First-principles data

magnesium silicon arsenide (001)/zinc tin phosphide (100) heterojunction, fit 3
functional: DFT-HSE06
remark: not checked against measurements
valence band offset of the film with respect to the substrate: 0.04 eV
conduction band offset of the film with respect to the substrate: 0.07 eV

gold(001)/vanadium disilicide (0001) (C40 type) interface
functional: r2SCAN+rVV10
θc: 35 °

rhombohedral Fe1 Ir1 Mg2 O6 (R3, rhombohedral)
functional: r2SCAN+U
root mean square atomic displacement (O, ∥ c, 298 K): 0.075 Å
square root of the mean-square displacement (MSD) of O along an axis normal to c at 298 K: 0.070 Å

orthorhombic Au1 Pd4 Ti1 (Cmme, orthorhombic)
functional: DFT-r2SCAN
Au-site Vzz: -17.2 ×10²¹ V/m²
EFG asymmetry parameter η at the Au site: 0.55

monoclinic Ba1 Cr2 La1 O8 (C2, monoclinic)
functional: DFT-HSE06
calculated bandgap: 0.4 eV

cubic potassium hexabromoplatinate(IV) (Fm-3m, cubic)
functional: HSE06 + spin-orbit coupling
intrinsic Seebeck coefficient at 900 K with DOS scattering: -1047 μV K⁻¹

monoclinic Ge1 Nb2 O6 (C2/c, monoclinic)
functional: r2SCAN + spin-orbit coupling
electrical conductivity per relaxation time σ/τ of the undoped material in its most conductive direction at 900 K: 4.2e-05 ×10¹⁸ per Ω m s
σ2/τ (undoped, 900 K): 1.8e-05 ×10¹⁸ per Ω m s
electrical conductivity divided by relaxation time (undoped, third-best conducting axis, 900 K): 1.7e-05 ×10¹⁸ per Ω m s

NaFe(SO4)2 (C2/m), at 300 K
functional: r2SCAN+U
κph: 2.1 W/(m·K)
lattice thermal conductivity without isotope scattering: 2.1 W/(m·K)
lattice contribution to the thermal conductivity with 100 nm grains: 1.9 W/(m·K)
lattice contribution to the thermal diffusivity: 0.94 mm²/s
heat-capacity-weighted anharmonic linewidth-to-frequency ratio in percent: 4.0

low-temperature clinopyroxene LiVSi₂O₆
functional: r2SCAN + spin-orbit coupling
orbital moment μL of V for spins parallel to [0.65 0 1]: -0.038 μ_B

monoclinic silicon phosphide (SiP) (C2/m, monoclinic)
functional: r2SCAN+rVV10 and r2SCAN
polaron mass for holes: 0.79 mₑ

trigonal silver chromium diselenide (AgCrSe₂) (P-3m1, trigonal)
functional: r2SCAN + spin-orbit coupling
orbital moment of Cr for c-axis magnetisation: -0.001 μ_B
orbital moment of Se for c-axis magnetisation: 0.005 μ_B
orbital magnetic moment of chromium with spins along the a axis: -0.005 μ_B
orbital magnetic moment of selenium with spins along the a axis: 0.004 μ_B

La3Si3Cl2 (C2/m), holes
functional: HSE06 + spin-orbit coupling
Seebeck coefficient S at room temperature and doping concentration 1e+18 cm⁻³: -2 μV K⁻¹
Seebeck coefficient S at room temperature and doping concentration 1e+19 cm⁻³: -2 μV K⁻¹
Seebeck coefficient S at room temperature and doping concentration 1e+20 cm⁻³: -2 μV K⁻¹
Seebeck coefficient S at room temperature and doping concentration 1e+21 cm⁻³: -10 μV K⁻¹